Calculations on a neutral Sn-on-Al antisite in La3CoAl3Sn2 (P31m) (27-atom cell, from the pure elements) with HSE06 (remark: doubtful: it includes the strain energy of another functional's geometry) yield a formation energy of -1.60 eV.
With r²SCAN+SOC, we obtain for neutral Au on the Cu site in Au4Cu (No. 12) (30-atom cell, Au-rich) a formation energy of 0.08 eV.
With PBEsol, we obtain for a neutral Al-on-Mg antisite in MgZr2Al (P4/mmm) (36-atom cell, from the pure elements) a formation energy of -0.65 eV.
With r2SCAN, we obtain for a neutral Sn vacancy (site 2 of 3) in Sn3GeO5 (P21) (36-atom cell, from the pure elements) a formation energy of 2.05 eV.
Calculations on a neutral Tc vacancy defect in Cs2TcBr4I2 (No. 139) (36-atom cell, from the pure elements) with PBEsol (remark: doubtful: a missing or small moment may come from starting with too little spin, or none) yield a formation energy of 2.45 eV.
Calculations on a neutral C vacancy defect (next to 6 Ti) in Ti7MoC4 (No. 160) (24-atom cell, from the pure elements) with PBEsol yield a formation energy of 2.79 eV.
With r2SCAN, we obtain for a neutral Pd vacancy defect in Ba8Pd3P (No. 166) (24-atom cell, from the pure elements) a formation energy of 1.31 eV.
Calculations on neutral interstitial Zn in ZnNi2Se4 (No. 141) (28-atom cell, from the pure elements) with PBEsol (remark: doubtful: a label or description may not fit the structure that was computed) yield a formation energy of 0.17 eV.
Calculations on a neutral Mo vacancy defect (site 1 of 5) in WMo11 (No. 71) (24-atom cell, W-rich) with PET-OMat-S (machine-learned potential) yield a formation energy of 2.98 eV.
With MS-PBEl, we obtain for a neutral Sr-on-Mg antisite in Sr2MgIn7 (P-4m2) (40-atom cell, from the pure elements) (remark: doubtful: it includes the strain energy of another functional's geometry) a formation energy of 0.64 eV.
With r2SCAN, we obtain for neutral Pd on the Ni site in WPdNi2Ge2 (No. 99) (24-atom cell, from the pure elements) a formation energy of 0.35 eV.
Calculations on neutral Cu on the Zr site in ZrCu4Zn (No. 216) (24-atom cell, from the pure elements) with optPBE-vdW yield a formation energy of 1.48 eV.
With PBEsol, we obtain for a neutral Cd vacancy defect (site 3 of 3) in Cd3ZnSe3Te (No. 25) (32-atom cell, from the pure elements) a formation energy of 3.06 eV.
Calculations on neutral Te on the Se site (site 3 of 3) in Mg2Cd3Se3Te2 (No. 8) (30-atom cell, from the pure elements) with vdW-DF-C09 (remark: doubtful: it includes the strain energy of another functional's geometry) yield a formation energy of 0.62 eV.
Calculations on a neutral Nb vacancy in NbRu3Ni2Al4 (Amm2) (40-atom cell, from the pure elements) with PBEsol yield a formation energy of 1.74 eV.
Calculations on a neutral Ge vacancy defect (site 2 of 3) in MgFe6Ge6 (No. 191) (39-atom cell, from the pure elements) with LDA (remark: doubtful: it includes the strain energy of another functional's geometry) yield a formation energy of 2.29 eV.